According to rev-vdW-DF2, GaAl(NH3)Se3 [P2_1, #4] has a net spin moment of 0.00 μ_B/atom.
According to DFT (r2SCAN), BaSrRh4As4 [Cmmm] has a net spin moment of 0.00 μ_B/atom.
At the DFT (r2SCAN) level, Ta3Nb2C5 [I4/mmm] shows a net spin moment of 0.00 μ_B/atom.
According to DFT (r2SCAN), Sc3Zr5N8 [R-3m, #166] has a net spin moment of 0.00 μ_B/atom.
At the DFT-PBEsol level, TiTa15Pt16Ga16 [I-43m] shows a net spin moment of 0.00 μ_B/atom.
At the DFT (r2SCAN) level, Sc11Ti13N22 [C2/m, #12] shows a net spin moment of 0.00 μ_B/atom.
At the DFT (r2SCAN) level, Ni6Ir15Cu2Au4 [C2/m, #12] (remark: the magnetic order is undecided) shows a net spin moment of 0.16 μ_B/atom.
At the r²SCAN+rVV10 level, HgCd2SeS2 [Cmc2_1, #36] shows a net spin moment of 0.00 μ_B/atom.
According to DFT (r2SCAN), PdSbO4 [I4_1md, #109] has a net spin moment of 0.17 μ_B/atom.
At the DFT (r2SCAN) level, Ti7C6N [R-3] shows a net spin moment of 0.00 μ_B/atom.
According to DFT (r2SCAN), Sr4Ta2O9 [P2_1/c, #14] has a net spin moment of 0.00 μ_B/atom.
At the DFT (r2SCAN) level, strontium peroxide [Pa-3, #205] shows a net spin moment of 0.00 μ_B/atom.